## hexagonal Zn2Th in P6/mmm
r2SCAN+rVV10 results
DOS near EF (about ±0.2 eV): 0.982 states/eV per atom
avg. Fermi velocity vF: 3.592 10⁵ m/s

## CuPt-ordered Ga2AsSb in R3m, -0.5% uniaxial strain along [0001]
PBEsol results
DOS near EF (about ±0.2 eV): 0.027 states/eV per atom
strain energy: 0.254 meV atom⁻¹
longitudinal stress in uniaxial tension (+) or compression (−): -0.547 GPa

## CuIn2GeO6 in P-6m2, -2.4% biaxial strain in the (0001) plane
PBEsol results
DOS near EF (about ±0.2 eV): 0.173 states/eV per atom
spin polarization P close to the Fermi level: -21.12 %
maximum local spin moment: 0.597 μ_B
strain energy: 10.19 meV atom⁻¹
half-trace of the in-plane stress tensor (compression negative): -5.833 GPa

## orthorhombic AlHf2N3 in Immm, under 12 GPa
revTPSS results
DOS near EF (about ±0.2 eV): 0.213 states/eV per atom

## IrPtSi2 in P21/m, -3.6% biaxial strain in the (001) plane
r2SCAN results
DOS near EF (about ±0.2 eV): 0.123 states/eV per atom

## GeSi2C2Sn in Imm2, -0.5% uniaxial strain along [010]
PBEsol results
DOS near EF (about ±0.2 eV): 0.252 states/eV per atom
strain energy: 0.114 meV atom⁻¹
longitudinal stress in uniaxial tension (+) or compression (−): -0.641 GPa

## Ta3Al5 in Pmmm, +4.5% shear strain between [010] and [001]
r2SCAN results
DOS near EF (about ±0.2 eV): 0.448 states/eV per atom
strain energy: 10.35 meV atom⁻¹
τ_shear: 4.560 GPa

## trigonal NiCoTe2 in P-3m1, uniaxial strain ∥ [0001]: -1%
PBEsol results
DOS near EF (about ±0.2 eV): 0.792 states/eV per atom
avg. Fermi velocity vF: 3.376 10⁵ m/s
strain energy: 0.828 meV atom⁻¹
longitudinal stress in uniaxial tension (+) or compression (−): -1.444 GPa

## half-Heusler BiPtDy, -2.25% (001) biaxial strain, out-of-plane dimension fixed
PBE results
remark: doubtful: the cells may be in different spin or electronic states, so their differences needn't come from the stated change
DOS near EF (about ±0.2 eV): 2.082 states/eV per atom
avg. Fermi velocity vF: 0.757 10⁵ m/s
spin polarization P close to the Fermi level: -89.52 %
maximum local spin moment: 4.661 μ_B
strain energy: -16.59 meV atom⁻¹

## hexagonal Ir6WNb in P-6m2
rSCAN results
DOS near EF (about ±0.2 eV): 0.434 states/eV per atom

## tetragonal RuHfSr2O6 in I4/m
AM05 results
DOS near EF (about ±0.2 eV): 0.290 states/eV per atom
spin polarization P close to the Fermi level: -90.89 %
maximum local spin moment: 1.057 μ_B

## trigonal NiFe2 in P-3m1
LDA results
DOS near EF (about ±0.2 eV): 1.649 states/eV per atom
avg. Fermi velocity vF: 2.694 10⁵ m/s
maximum local spin moment: 0.000 μ_B

## rhombohedral PdCo3Si4 in R3
r2SCAN results
DOS near EF (about ±0.2 eV): 0.409 states/eV per atom

## MoReS2Se2 in P-6m2
r2SCAN results
DOS near EF (about ±0.2 eV): 0.473 states/eV per atom

## monoclinic Al5Ga3Sr2 in P2, under 2 GPa
PBEsol results
DOS near EF (about ±0.2 eV): 0.234 states/eV per atom

## D022-Ga3Ti in I4/mmm, +1.6% (100) biaxial strain, out-of-plane dimension fixed
LDA results
DOS near EF (about ±0.2 eV): 0.363 states/eV per atom
avg. Fermi velocity vF: 5.492 10⁵ m/s

## rhombohedral SnHfS4 in R-3m
r2SCAN results
DOS near EF (about ±0.2 eV): 0.548 states/eV per atom

## orthorhombic InPd2Sb in Pmma, ε_biax = -2% in the (010) plane
PBEsol results
DOS near EF (about ±0.2 eV): 0.411 states/eV per atom

## hexagonal NbN (niobium nitride) in P63mc
revPBE results
DOS near EF (about ±0.2 eV): 0.290 states/eV per atom
avg. Fermi velocity vF: 3.109 10⁵ m/s

## tetragonal NiCoMoSi6 in I4mm
PBE results
DOS near EF (about ±0.2 eV): 0.337 states/eV per atom

## rhombohedral VTiC2 in R-3m, +3.38% [1-100]/[0001] shear strain
PBE results
DOS near EF (about ±0.2 eV): 0.425 states/eV per atom
avg. Fermi velocity vF: 3.999 10⁵ m/s
strain energy: 7.277 meV atom⁻¹
τ_shear: 7.358 GPa

## orthorhombic GaBNAs in Pmm2
PBE results
DOS near EF (about ±0.2 eV): 0.357 states/eV per atom
avg. Fermi velocity vF: 5.744 10⁵ m/s

## cubic ZnTiO3 (zinc metatitanate) in Pm-3m
SCAN results
remark: doubtful
DOS near EF (about ±0.2 eV): 0.038 states/eV per atom

## Pt2GeSi in Pmc21
rVV10 results
DOS near EF (about ±0.2 eV): 0.236 states/eV per atom